crystal; symmetry; method; result
monoclinic Pd2RhO4; #12; r2SCAN meta-GGA; site moments (Rh) 0.38 μB
orthorhombic Cu2PtGa; #59; r2SCAN meta-GGA; resistivity times mean free path along worst axis 12.9 ×10⁻¹⁶ Ω m²
Sm2(SeO3)3; P-1; r2SCAN shifted to the HSE06 gap; "refractive index at 589 nm (at 43° from b) 1.85; refractive index at 589 nm (at 4° from a) 1.90; refractive index at 589 nm (at 50° from c) 1.99"
rhombohedral BaBi2As2; #166; r2SCAN+rVV10; states at Fermi level with spin-orbit coupling 0.32 per eV per atom
triclinic C23H45N3O3; #1; r2SCAN+rVV10; "nearest neighbours (H–N) 1.02 Å; nearest neighbours (C–H) 1.09 Å; nearest neighbours (C–O) 1.24 Å"
trigonal HfZrCCl2; #156; r2SCAN+rVV10; energy of formation -1.76 eV per atom
Ba2NiNbO6; Fm-3m; HSE06 hybrid DFT; calculated gap of one spin 4.23 eV
cubic SrZn13; #226; r2SCAN meta-GGA; energy of formation -0.21 eV per atom
Pd2IrTe4; C2/m; r2SCAN meta-GGA; "electrons per atom (filled shells, Pd 4d) 9.2; band centre from the Fermi level (filled shells, Pd 4d) -3.40 eV; electrons per atom (filled shells, Ir 5d) 8.1; band centre from the Fermi level (filled shells, Ir 5d) -3.11 eV; electrons per atom (filled shells, Te 5s) 1.8; band centre from the Fermi level (filled shells, Te 5s) -12.05 eV"
monoclinic Ca2BiInO6; #14; r2SCAN meta-GGA; "mean Bader basin volume (Ca) 11.8 Å³; mean Bader basin volume (Bi) 12.3 Å³; mean Bader basin volume (In) 11.5 Å³; mean Bader basin volume (O) 14.1 Å³"
orthorhombic Ce2Pd9Sb3; #63; r2SCAN meta-GGA; "plasma frequency 2.55 eV; rms Fermi velocity 3.05 ×10⁵ m/s; resistivity times mean free path 24.7 ×10⁻¹⁶ Ω m²; lowest plasma frequency 2.37 eV; highest plasma frequency 2.77 eV; resistivity times mean free path along best axis 22.5 ×10⁻¹⁶ Ω m²"
Rh6IrAl; P4/mmm; r2SCAN meta-GGA; "mean Bader basin volume (Rh) 14.9 Å³; mean Bader basin volume (Ir) 15.0 Å³; mean Bader basin volume (Al) 5.7 Å³"